DFT results

r2SCAN meta-GGA predicts that an Ta atom inserted into amorphous Al2O3 (charge state +2, averaged over the lowest-energy site in each cell) (remark: this method missed its lab check; a learned potential made the glass) has a NN distance around Ta of 1.95 Å. DFT (PBEsol) predicts that Mo-site Ta at an edge dislocation with b ∥ ⟨100⟩ in Mo [Im-3m, no. 229] (b = ⟨100⟩, line direction ⟨011⟩, slip plane (011), defect spacing of 8.9 Å along the line) has a Ta nearest-neighbour distance in bulk of 2.73 Å and a Lowdin charge of Ta, bulk of 0.03 e. r2SCAN meta-GGA predicts that an Ta atom inserted into amorphous SiO2 (charge state +1, averaged over the lowest-energy site in each cell) (remark: this method missed its lab check; a learned potential made the glass) has a NN distance around Ta of 1.87 Å.